Simulation summary

- HgPb$_3$S$_4$ [P$\bar{4}$3m, no. 215]: LDA (remark: doubtful: the cell and its end members may not have kept one structure) mixing energy relative to HgS and PbS in the F$\bar{4}$3m structure 26.33 meV atom⁻¹
- TiSn$_3$O$_8$ [C222, no. 21]: CAM-B3LYP (remark: doubtful: it includes the strain energy of another functional's geometry) mixing energy relative to TiO$_2$ and SnO$_2$ in the I41/amd structure 17.39 meV atom⁻¹
- K$_2$O [P4$_2$/mnm, no. 136]: r2SCAN formation energy -1.1 eV atom⁻¹; vs expt.: K2O (anti-fluorite, Fm-3m): formation enthalpy = -86.4 kcal/mol (298 K)
- MgCd$_3$S$_2$Se$_2$ [R$\bar{3}$m, no. 166]: HSE06 formation energy -0.8 eV atom⁻¹
- BaPtGa$_3$ [I4mm, no. 107]: r²SCAN+SOC electronic DOS in a window of about ±0.2 eV centered on the Fermi energy 0.457 states/eV per atom
- Al2S3 [Imm2], on the lattice of Al2Se3: HSE06 calculated energy band gap 3.3 eV; vs expt.: unstrained Al2S3 (wurtzite): band gap = 4.1 eV (298 K)
- CdBeSSe [Pmn2$_1$, no. 31]: PBEsol volume per atom 20 Å3/atom
- zircon GdVO$_4$: PBE0 softest optical mode frequency at q = 0 (negative if unstable) 101.2 cm⁻¹